Calculated properties

With HSE06 ΔSCF on r²SCAN+rVV10 geometries, we obtain for a surface Hf atom (bonded to 6 O, and to Xe of the adsorbate; 1.9 Å below the adsorbate-free surface's top heavy atom) beside reacted XeF2 (split into Xe (on Hf) and 2 × F (on Hf)) on hydroxylated (-111) face of monoclinic-phase HfO<sub>2</sub> bearing 2.3 terminal and 2.3 bridging OH groups per square nanometer (coverage 0.76 per nm²) (remark: its lab check passed, but had no case like this; its calibration, in a metal, may not carry over; other products may be lower; less sure for a transition metal in a compound) a core-level Hf 4f7/2 binding energy (from the vacuum level of the adsorbate-free surface, calibrated to one measured line) of 21.37 eV.